DFT results

HISS gives an O-vacancy defect near the SiO2–4H-SiC(1-100) interface (site in the amorphous SiO2 film, 5.5 Å off interface 1, CN = 2 (Si)) (remark: one site in one model; a metastable level in HSE06; the same calculation in HSE06 missed its lab check) a transition level above valence band of 4H-SiC (+2/+1) of 1.15 eV and a transition level above valence band of 4H-SiC (+1/0) of 0.62 eV. r2SCAN gives C on Si's site near the interface of Al2O3 on 4H-SiC(0001) (3.4 Å into the 4H-SiC from interface 1, the Si face, (0001), of 4H-SiC against Al2O3, at a site bonded to 4 C) (remark: one site in one model; one charge is only metastable; the same calculation in HSE06 missed its lab check) a transition level above valence band of 4H-SiC (+1/0) of -0.50 eV, a transition level above valence band of 4H-SiC (0/-1) of 3.03 eV, a transition level above valence band of 4H-SiC (0/-2) of 2.91 eV and a transition level above valence band of 4H-SiC (-1/-2) of 2.78 eV.